trigonal barium iron tin oxide (Ba3FeSn2O9) (space group P-3m1)
functional: PBEsol+DMFT
maximum long-time d-shell magnetic moment in the paramagnetic phase: 3.901 Bohr magnetons
max. instantaneous d moment: 4.043 Bohr magnetons

Heusler Co2FeGe, Pt(Ge) center, Pt doping level: 25%
functional: PBEsol+DMFT
maximum long-time d-shell magnetic moment in the paramagnetic phase: 2.625 Bohr magnetons
max. instantaneous d moment: 2.813 Bohr magnetons